Computed values

With ωB97X-D3(BJ), we obtain for the pre-reactive complex for the protonolysis reaction Ta(OH)I4 + H2O → Ta(OH)2I3 + HI in the gas phase (spin singlet) a Ta–I distance (bond broken in the reaction) of 2.69 Å, a Mayer bond index of the Ta-I bond that the reaction cleaves of 1.09, a H–O distance (bond broken in the reaction) of 0.97 Å, a Mayer bond index of the H-O bond that the reaction cleaves of 0.93, a Ta–O distance (bond formed in the reaction) of 2.30 Å and a MBO(Ta–O) for the bond formed during the reaction of 0.41.
Calculations on the pre-reaction complex of the gas-phase ligand exchange TaH2I3 + AlH3 → TaH3I2 + AlH2I (spin singlet) with ωB97X-D3(BJ) yield a Ta–I distance (bond broken in the reaction) of 2.62 Å, a Mayer bond index of the Ta-I bond that the reaction cleaves of 1.29, an Al–H distance (bond broken in the reaction) of 1.72 Å, a Mayer bond index of the Al-H bond that the reaction cleaves of 0.40, a Ta–H distance (bond formed in the reaction) of 1.88 Å and a MBO(Ta–H) for the bond formed during the reaction of 0.49.
With ωB97X-D3(BJ), we obtain for TaH2I3 + BH3 → TaH3I2 + BH2I (gas-phase ligand exchange) a length of the first reactant's tantalum–iodine bond undergoing reaction of 2.60 Å, a Ta–I Mayer bond order in the first reactant (reacting bond) of 1.28, a Hirshfeld partial charge on the Ta atom of the first reactant of 0.38 e, a bond distance d(B–H) (reactant 2, reacting bond) of 1.20 Å, a Mayer bond order in reactant 2 of the B–H bond involved in the reaction of 0.98 and a Hirshfeld charge on B in the second reactant of 0.18 e.